{"formula": "ZrSnO₄", "sg": "P2₁/c, #14", "xc": "DFT (LDA)", "Hill-averaged shear modulus GH [GPa]": 100.5, "VRH Young's modulus [GPa]": 264.2, "Poisson's ratio (Hill)": 0.314, "speed of sound (longitudinal, polycrystalline) [km/s]": 7.361, "transverse elastic wave velocity in the polycrystal [km/s]": 3.831, "Debye temperature from elastic constants [K]": 572.7}
{"formula": "Mn₂SbBi", "sg": "P6̄m2, #187", "xc": "MACE-MPA-0 (machine-learned potential)", "Hill-averaged shear modulus GH [GPa]": 32.16, "VRH Young's modulus [GPa]": 82.26, "elastic modulus C11 [GPa]": 89.42, "elastic modulus C12 [GPa]": 46.91, "elastic modulus C13 [GPa]": 47.68, "elastic modulus C33 [GPa]": 94.98}
{"formula": "Y₃ScPt₄Bi₄", "sg": "P4̄3m, #215", "xc": "DFT-r2SCAN", "Hill-averaged shear modulus GH [GPa]": 46.69, "VRH Young's modulus [GPa]": 121.2, "highest zone-center phonon frequency of the computed cell [1/cm]": 204.2, "mixing energy relative to YPtBi and ScPtBi in the F4̄3m structure [meV atom⁻¹]": 6.086, "Poisson's ratio (Hill)": 0.297, "speed of sound (longitudinal, polycrystalline) [km/s]": 3.859}
{"formula": "ordered Ga₀.₄Al₀.₆As₀.₆Sb₀.₄", "sg": "R3m, #160", "xc": "PET-OMat-S (machine-learned potential)", "Hill-averaged shear modulus GH [GPa]": 32.16, "VRH Young's modulus [GPa]": 80.46, "elastic modulus C11 [GPa]": 99.20, "elastic modulus C12 [GPa]": 32.13, "elastic modulus C13 [GPa]": 27.16, "elastic modulus C33 [GPa]": 114.1}
{"formula": "ordered Sr₂.₅Ca₀.₅Sn₀.₅Ge₀.₅O", "sg": "Amm2, #38", "xc": "DFT-PBEsol", "remark": "doubtful", "Hill-averaged shear modulus GH [GPa]": 38.90, "VRH Young's modulus [GPa]": 92.90, "Poisson's ratio (Hill)": 0.194, "speed of sound (longitudinal, polycrystalline) [km/s]": 4.685, "transverse elastic wave velocity in the polycrystal [km/s]": 2.886, "Debye temperature from elastic constants [K]": 324.5}
{"formula": "NiPb3P4", "sg": "I-42m", "xc": "MACE-MPA-0 (machine-learned potential)", "Hill-averaged shear modulus GH [GPa]": 5.74, "VRH Young's modulus [GPa]": 16.61, "elastic modulus C11 [GPa]": 55.38, "elastic modulus C12 [GPa]": 49.84, "elastic modulus C13 [GPa]": 47.49, "elastic modulus C33 [GPa]": 60.27}
{"formula": "La₂Pt₃AuSn₄", "sg": "Amm2, #38", "xc": "PET-OMat-S (machine-learned potential)", "Hill-averaged shear modulus GH [GPa]": 15.88, "VRH Young's modulus [GPa]": 45.09, "highest zone-center phonon frequency of the computed cell [1/cm]": 192.4}
{"formula": "InGaBP₃", "sg": "P3m1, #156", "xc": "DFT-PBEsol", "Hill-averaged shear modulus GH [GPa]": 45.74, "VRH Young's modulus [GPa]": 116.9, "elastic modulus C11 [GPa]": 135.2, "elastic modulus C12 [GPa]": 58.72, "elastic modulus C13 [GPa]": 48.61}